Ba3Ga2Si4(110) surface (#12), 7.9 Å thin film by DFT-LDA -> density of states within about 0.2 eV of the Fermi level 0.456 states/eV per atom
ZrTiGe(001) surface (#139), 22.3 Å thin film by GGA-PBEsol -> surface energy 1.9 J/m2
Ni6Zn2N(111) surface (#225), 4.2 Å thin film by GGA-PBEsol -> surface energy 2.1 J/m2
PdAg2(001) surface (#62), 13.6 Å thin film by HISS -> density of states within about 0.2 eV of the Fermi level 0.224 states/eV per atom
Hf2Ni3CuAl2 (P3m1), (11-20) surface, 6.1 Å film by DFT-LDA (remark: doubtful: it includes the strain energy of another functional's geometry) -> surface energy 2.6 J/m2
Ru2NiCu (P4/mmm), Fe substituting for Cu, 1 in 9 by r2SCAN+rVV10 (remark: doubtful: the cells may be in different spin or electronic states, so their differences needn't come from the stated change) -> net spin moment of the cell 8.573 μB
Cu4ZnHgSn2Se4Te4 (#38) by TM -> density of states within about 0.4 eV of the Fermi level 0.177 states/eV per atom
CdAt2 (#166), 2D slab, 2-layer-thick film by r2SCAN+rVV10 -> computed band gap 2.2 eV
Mg5ZnS5Se (#146) by SOGGA11-X -> computed band gap 6.0 eV
Sr2YRh4Sb3 (P-4m2) by r²SCAN -> lattice constant a 4.454 Å, lattice constant c 11.33 Å
Ta5Mo4Fe (#123), neutral vacant Mo site (8-fold site), pure-element reservoirs, 40-atom supercell by r²SCAN -> formation energy 3.6 eV
Sb6S2Te7 (#12) by HSE12 -> electron effective mass 0.19 m_e